{"compound": "bare InP(110) surface", "system": "surface In atom (bonded to 3 P, and to C of the adsorbate; level with the adsorbate-free surface's top heavy atom) beside the adsorbed product of the step ZnEt2 → ZnEt* + Et*, 0.68 nm⁻² coverage", "method": "HSE06 ΔSCF on r2SCAN+rVV10 geometries", "remark": "its lab check passed, but had no case like this; the product may have lower forms", "core-level In 3d5/2 binding-energy shift (relative to the substrate's own line) [eV]": -0.33}